DFT results

## TaNb2W2Ru (space group Cmmm)
HSE results
electronic density of states near the Fermi level (within about 0.2 eV): 0.609 states/eV per atom